alpha-GeSe in Pnma, interstitial Li; HSE06 (remark: the carriers may be the host's own; a lower state may be missing; a further charge may be stable; this method missed its lab check); only stable charge: 1 e